Formula  System  Theory  Remark  Result
subsurface C_i below the stepped Mo(321) surface  1.8 C atoms/nm², most stable site up to 2.15 Å deep  BEEF-vdW on rescaled rev-vdW-DF2 geometries  the same calculation in rev-vdW-DF2 missed its lab check on pure metals  ΔE_abs of C vs. gas-phase CH4 − 2 H2 (negative = exothermic) 1.89 eV; relative energy (on-surface carbon taken as zero) 0.80 eV
subsurface interstitial Cl under the Al-terminated θ-CuAl2(001) surface  1.4 Cl atoms/nm², most stable site 2.15 to 4.3 Å deep  rev-vdW-DF2  this method missed its lab check on pure metals; metastable, as a structure with a displaced host atom lies lower  absorption energy E_abs of Cl referenced to HCl(g) − 1/2 H2(g) (negative when exothermic) 2.11 eV; relative energy (on-surface chlorine taken as zero) 3.69 eV
subsurface P_i in Al3Ta(110) (Al termination)  1.4 P atoms/nm², most stable site 2.15 to 5 Å deep  r²SCAN+rVV10 on rescaled rev-vdW-DF2 geometries  the same calculation in rev-vdW-DF2 missed its lab check on pure metals; metastable, as a structure with a displaced host atom lies over 1 eV lower  E_abs = E(host + P) − E(host) − [E(PH3, gas) − 3/2 E(H2, gas)] 4.01 eV; relative energy (on-surface phosphorus taken as zero) 4.76 eV
Ru(10-10) with subsurface interstitial O  1.4 O atoms/nm², most stable site 2.15 to 4.3 Å deep  BEEF-vdW on rescaled rev-vdW-DF2 geometries  the same calculation in rev-vdW-DF2 missed its lab check on pure metals  absorption energy E_abs (O from gaseous H2O minus H2, negative values exothermic) 3.72 eV; relative energy (on-surface oxygen taken as zero) 3.99 eV
subsurface F_i in Mo3Si(110) (Si termination)  1.5 F atoms/nm², most stable site up to 2.15 Å deep  RPBE on rescaled rev-vdW-DF2 geometries  the same calculation in rev-vdW-DF2 missed its lab check on pure metals  absorption energy E_abs of F referenced to HF(g) − 1/2 H2(g) (negative when exothermic) 4.57 eV; relative energy (on-surface fluorine taken as zero) 5.54 eV
Pt(111) with subsurface interstitial F  2.1 F atoms/nm², most stable site up to 2.15 Å deep  RPBE on rescaled rev-vdW-DF2 geometries  the same calculation in rev-vdW-DF2 missed its lab check on pure metals; metastable, as a structure with a displaced host atom lies lower  absorption energy E_abs of F referenced to HF(g) − 1/2 H2(g) (negative when exothermic) 4.85 eV; relative energy (on-surface fluorine taken as zero) 3.96 eV
subsurface C_i in PtSi(011) (Si termination)  axes b < a < c, 1.3 C atoms/nm², most stable site 2.37 to 4.73 Å deep  RPBE on rescaled rev-vdW-DF2 geometries  the same calculation in rev-vdW-DF2 missed its lab check on pure metals  ΔE_abs of C vs. gas-phase CH4 − 2 H2 (negative = exothermic) 4.56 eV; relative energy (on-surface carbon taken as zero) 0.99 eV
atomic oxygen occupying a subsurface interstice of aluminum/iridium-terminated IrAl(110)  2.0 O atoms/nm², most stable site 2.15 to 4.3 Å deep  r²SCAN+rVV10 on rescaled rev-vdW-DF2 geometries  the same calculation in rev-vdW-DF2 missed its lab check on pure metals; a whole plane shifted sideways, so it may depend on the slab's size  absorption energy E_abs (O from gaseous H2O minus H2, negative values exothermic) 3.55 eV; relative energy (on-surface oxygen taken as zero) 3.96 eV
subsurface Cl_i in CoSi2(111) (Si termination)  2.0 Cl atoms/nm², most stable site 2.58 to 5.16 Å deep  r²SCAN+rVV10 on rescaled rev-vdW-DF2 geometries  the same calculation in rev-vdW-DF2 missed its lab check on pure metals; the thin clean slab is slightly more stable with its upper planes slid; a whole plane shifted sideways, so it may depend on the slab's size  absorption energy E_abs of Cl referenced to HCl(g) − 1/2 H2(g) (negative when exothermic) 5.43 eV; relative energy (on-surface chlorine taken as zero) 6.43 eV
subsurface O_i in IrSi(011) (Si termination)  axes b < a < c, 1.3 O atoms/nm², most stable site up to 2.15 Å deep  BEEF-vdW on rescaled rev-vdW-DF2 geometries  the same calculation in rev-vdW-DF2 missed its lab check on pure metals  absorption energy E_abs (O from gaseous H2O minus H2, negative values exothermic) 2.06 eV; relative energy (on-surface oxygen taken as zero) 1.97 eV
subsurface interstitial N under the Si-terminated C54-TiSi2(111) surface  axes a < b < c, 1.5 N atoms/nm², most stable site 2.15 to 4.3 Å deep  BEEF-vdW on rescaled rev-vdW-DF2 geometries  the same calculation in rev-vdW-DF2 missed its lab check on pure metals; the clean surface is partly reconstructed  E_abs = E(host + N) − E(host) − [E(NH3, gas) − 3/2 E(H2, gas)] 1.43 eV; relative energy (on-surface nitrogen taken as zero) 1.69 eV
Rh(111) with subsurface interstitial C  1.8 C atoms/nm², most stable site 2.15 to 4.3 Å deep  rev-vdW-DF2  this method missed its lab check on pure metals  ΔE_abs of C vs. gas-phase CH4 − 2 H2 (negative = exothermic) 2.06 eV; relative energy (on-surface carbon taken as zero) 0.68 eV
subsurface C_i in RuAl(100) (Al termination)  1.4 C atoms/nm², most stable site up to 2.15 Å deep  rev-vdW-DF2  this method missed its lab check on pure metals  ΔE_abs of C vs. gas-phase CH4 − 2 H2 (negative = exothermic) 2.93 eV; relative energy (on-surface carbon taken as zero) 0.49 eV
subsurface interstitial H under the Ir(100) surface  1.7 H atoms/nm², most stable site 2.15 to 4.3 Å deep  rev-vdW-DF2  this method missed its lab check on pure metals; the real surface reconstructs, unlike this one  E_abs(H) vs. ½ H2(g) (exothermic if < 0) 0.95 eV
subsurface interstitial N under the Si-terminated ZrSi2(021) surface  axes c < a < b, 1.6 N atoms/nm², most stable site 2.58 to 5.16 Å deep  RPBE on rescaled rev-vdW-DF2 geometries  the same calculation in rev-vdW-DF2 missed its lab check on pure metals  E_abs = E(host + N) − E(host) − [E(NH3, gas) − 3/2 E(H2, gas)] 2.37 eV; relative energy (on-surface nitrogen taken as zero) 2.20 eV
Pd(100) with subsurface interstitial O  1.6 O atoms/nm², most stable site 2.15 to 4.3 Å deep  r²SCAN+rVV10 on rescaled rev-vdW-DF2 geometries  the same calculation in rev-vdW-DF2 missed its lab check on pure metals  absorption energy E_abs (O from gaseous H2O minus H2, negative values exothermic) 2.76 eV; relative energy (on-surface oxygen taken as zero) 1.83 eV
W(110) with subsurface interstitial N  1.8 N atoms/nm², most stable site up to 2.15 Å deep  rev-vdW-DF2  this method missed its lab check on pure metals  E_abs = E(host + N) − E(host) − [E(NH3, gas) − 3/2 E(H2, gas)] 1.32 eV; relative energy (on-surface nitrogen taken as zero) 2.45 eV
interstitial B in the subsurface of Si-terminated tetragonal MoSi2(112)  1.2 B atoms/nm², most stable site up to 2.15 Å deep  rev-vdW-DF2  this method missed its lab check on pure metals  E_abs = E(host + B) − E(host) − [E(BH3, gas) − 3/2 E(H2, gas)] -0.58 eV; relative energy (on-surface boron taken as zero) -0.71 eV
atomic chlorine occupying a subsurface interstice of aluminum/scandium-terminated Al3Sc(111)  1.1 Cl atoms/nm², most stable site 2.15 to 4.3 Å deep  rev-vdW-DF2  this method missed its lab check on pure metals; a host atom moved far off its site  absorption energy E_abs of Cl referenced to HCl(g) − 1/2 H2(g) (negative when exothermic) 3.19 eV; relative energy (on-surface chlorine taken as zero) 4.88 eV
subsurface interstitial H under the ferromagnetic Co(0001) surface  2.1 H atoms/nm², most stable site 2.15 to 4.3 Å deep  RPBE on rescaled rev-vdW-DF2 geometries  the same calculation in rev-vdW-DF2 missed its lab check on pure metals  E_abs(H) vs. ½ H2(g) (exothermic if < 0) 0.26 eV; relative energy (on-surface hydrogen taken as zero) 0.65 eV
Nb(110) with subsurface interstitial H  1.6 H atoms/nm², most stable site up to 2.15 Å deep  BEEF-vdW on rescaled rev-vdW-DF2 geometries  the same calculation in rev-vdW-DF2 missed its lab check on pure metals  E_abs(H) vs. ½ H2(g) (exothermic if < 0) -0.06 eV; relative energy (on-surface hydrogen taken as zero) 0.73 eV
Cu(100) with subsurface interstitial H  1.7 H atoms/nm², most stable site 2.15 to 4.3 Å deep  BEEF-vdW on rescaled rev-vdW-DF2 geometries  the same calculation in rev-vdW-DF2 missed its lab check on pure metals  E_abs(H) vs. ½ H2(g) (exothermic if < 0) 0.60 eV; relative energy (on-surface hydrogen taken as zero) 0.48 eV
subsurface interstitial H under the Al-terminated γ-TiAl(110) surface  indices of the four-atom cell, 1.5 H atoms/nm², most stable site up to 2.15 Å deep  BEEF-vdW on rescaled rev-vdW-DF2 geometries  the same calculation in rev-vdW-DF2 missed its lab check on pure metals  E_abs(H) vs. ½ H2(g) (exothermic if < 0) 0.16 eV; relative energy (on-surface hydrogen taken as zero) 0.54 eV
atomic fluorine occupying a subsurface interstice of aluminum/cobalt-terminated CoAl(110)  1.5 F atoms/nm², most stable site 2.15 to 4.3 Å deep  RPBE on rescaled rev-vdW-DF2 geometries  the same calculation in rev-vdW-DF2 missed its lab check on pure metals  absorption energy E_abs of F referenced to HF(g) − 1/2 H2(g) (negative when exothermic) 3.78 eV; relative energy (on-surface fluorine taken as zero) 4.43 eV
subsurface F_i in NiSi2(111) (Si termination)  2.0 F atoms/nm², most stable site up to 2.58 Å deep  r²SCAN+rVV10 on rescaled rev-vdW-DF2 geometries  the same calculation in rev-vdW-DF2 missed its lab check on pure metals  absorption energy E_abs of F referenced to HF(g) − 1/2 H2(g) (negative when exothermic) 2.37 eV; relative energy (on-surface fluorine taken as zero) 4.09 eV
subsurface interstitial Cl under the Ni/Si-terminated NiSi(010) surface  axes b < a < c, 1.7 Cl atoms/nm², most stable site 2.15 to 4.3 Å deep  rev-vdW-DF2  this method missed its lab check on pure metals; a host atom moved far off its site; metastable, as a structure with a displaced host atom lies over 1 eV lower  absorption energy E_abs of Cl referenced to HCl(g) − 1/2 H2(g) (negative when exothermic) 5.39 eV; relative energy (on-surface chlorine taken as zero) 6.70 eV
subsurface interstitial S under the Al(111) surface  2.0 S atoms/nm², most stable site 2.15 to 4.3 Å deep  RPBE on rescaled rev-vdW-DF2 geometries  the same calculation in rev-vdW-DF2 missed its lab check on pure metals; a host atom moved far off its site  absorption energy E_abs (S from gaseous H2S minus H2, negative values exothermic) 1.73 eV; relative energy (on-surface sulfur taken as zero) 3.18 eV